(010) monoclinic PbCd<sub>3</sub>S<sub>4</sub> surface (Cm), film 10.5 angstroms in thickness
functional: N12
E<sub>vac</sub> − E<sub>VBM</sub>: 5.1 eV

GaAl3P3As, (11-20) film, about 10 Å thick (on the ordered crystal's own axes), with Sb for the outermost As
functional: HISS+SOC
E<sub>vac</sub> − E<sub>VBM</sub>: 6.1 eV

(100) tetragonal SrNbNO<sub>2</sub> surface (I4cm), film 8.3 angstroms in thickness
functional: r2SCAN meta-GGA
E<sub>vac</sub> − E<sub>VBM</sub>: 5.1 eV

(001) inverse perovskite Ba<sub>3</sub>SiO surface, film 14.8 angstroms in thickness
functional: HISS
E<sub>vac</sub> − E<sub>VBM</sub>: 1.8 eV

(100) tetragonal RbKMgH<sub>4</sub> surface (I4mm), film 8.1 angstroms in thickness
functional: r2SCAN+rVV10
E<sub>vac</sub> − E<sub>VBM</sub>: 3.6 eV

In5As2Sb3 (Cm), (010) surface, 4.5 Å film
functional: r2SCAN meta-GGA
E<sub>vac</sub> − E<sub>VBM</sub>: 5.1 eV

(010) orthorhombic Cu<sub>2</sub>O<sub>3</sub> surface (Fdd2), film 5.9 angstroms in thickness
functional: DFT (PBEsol)
E<sub>vac</sub> − E<sub>VBM</sub>: 6.7 eV

(11-20) rhombohedral GaAlBi<sub>2</sub> surface (R3m), film 11.2 angstroms in thickness
functional: N12
E<sub>vac</sub> − E<sub>VBM</sub>: 3.8 eV

ScSbSe<sub>2</sub>Te, S replacing Te (next to 3 Sb) in a sheet, sublattice concentration 1/6
functional: DFT (PBEsol)
remark: doubtful
E<sub>vac</sub> − E<sub>VBM</sub>: 4.9 eV

(11-20) trigonal CsLiHgF<sub>6</sub> surface (P312), film 10.9 angstroms in thickness
functional: MS-PBEl
remark: doubtful: the cells may differ in a second way, such as a distortion that only some of them made, so their differences needn't come from the stated change
E<sub>vac</sub> − E<sub>VBM</sub>: 7.6 eV

(11-20) hexagonal ScSH surface (P-6m2), film 6.9 angstroms in thickness
functional: DFT (PBEsol)
E<sub>vac</sub> − E<sub>VBM</sub>: 5.2 eV

Sn<sub>2</sub>NiF<sub>6</sub>, Pt replacing Ni in a sheet, sublattice concentration 1/4
functional: DFT (PBEsol)
E<sub>vac</sub> − E<sub>VBM</sub>: 6.0 eV

ZnSiSb2 (I-42d), (110) surface, 8.5 Å film
functional: MS1
E<sub>vac</sub> − E<sub>VBM</sub>: 4.8 eV

InNbO3, neutral Nb vacancy in a sheet, 30-atom cell
functional: DFT (PBEsol)
E<sub>vac</sub> − E<sub>VBM</sub>: 5.5 eV

(001) orthorhombic CsHg<sub>2</sub>GaTe<sub>4</sub> surface (I222), film 4.7 angstroms in thickness
functional: r2SCAN meta-GGA
E<sub>vac</sub> − E<sub>VBM</sub>: 5.4 eV

SrYAgSTe2 (Cmcm), (010) surface, 7.1 Å film
functional: HSE06 hybrid DFT
E<sub>vac</sub> − E<sub>VBM</sub>: 4.2 eV